Computed values

compound & symmetry & system & functional & result \\
\hline
MgBe4SSe4 & R3m, no. 160 & +3% equibiaxial strain in (10-10), other strain components zero & r2SCAN meta-GGA & mh* (harmonic average over directions) 0.626 m_0; strain energy Es 17.74 meV atom⁻¹; average in-plane normal stress (+ tensile, − compressive) 4.927 GPa \\
Al7P2As3Bi2 & R3m, no. 160 & - & PET-OMat-S (machine-learned potential) & formation enthalpy -0.28 eV per atom \\
Ag2AsOF5 & Imm2 & - & DD-RSH-CAM & calculated minimum direct energy gap 6.492 eV; median of the optical transition energies 16.43 eV \\
Ca3CoO6 & Fm-3m, no. 225 & - & MACE-MPA-0 (machine-learned potential) & frequency of the lowest Γ-point optical mode (negative values denote imaginary frequencies) -200.4 1/cm \\
YPo & P63/mmc, no. 194 & - & N12 & incompressibility 55 GPa \\
Zn5Te2SSe2 & P1, no. 1 & P1 ordered phase, 61% dissimilar pairs & HSE06 hybrid DFT & energy relative to the P1 ordering with 67% unlike pairs 0.073 meV atom⁻¹ \\
Al6Si5 & R-3c, no. 167 & - & MACE-MPA-0 (machine-learned potential) & formation enthalpy 0.15 eV per atom \\
IrSn & Pm-3m, no. 221 & - & DFT (PBEsol) & mean density of states in a window of roughly ±0.4 eV centred on EF 0.874 states/eV per atom; energy relative to the Cmcm phase 300.2 meV atom⁻¹ \\
C10H18 & P21/c & - & HSE06+D3 & calculated bandgap 7.48 eV \\
PtSn2Ta2S10 & P-3m1, no. 164 & - & sX-LDA & calculated bandgap 0.00 eV \\
antiperovskite Fe3CuN & - & - & r2SCAN meta-GGA & atomic volume 10.9 Å³ per atom \\
FePt6Ni & P4/mmm, no. 123 & - & HLE17 & magnetic moment per atom 0.20 μ_B/atom \\